DFT results

r2SCAN meta-GGA run on hexagonal Ti₄AuC₂Sb [#187] finished: lightness (L*) = 76, a* value = 6, CIELAB yellow-blue coordinate b* = 8, CIE 1976 a,b chroma = 10
r2SCAN meta-GGA run on monoclinic Ca₃Au₈Al₃ [#12] finished: lightness (L*) = 85, a* value = 1, CIELAB yellow-blue coordinate b* = 4, CIE 1976 a,b chroma = 5
r2SCAN meta-GGA run on cubic SrRh₂ [#227] finished: lightness (L*) = 86, a* value = -3, CIELAB yellow-blue coordinate b* = 11, CIE 1976 a,b chroma = 11
r2SCAN meta-GGA run on orthorhombic YTi₃Bi₄ [#69] finished: lightness (L*) = 77, a* value = 2, CIELAB yellow-blue coordinate b* = 4, CIE 1976 a,b chroma = 4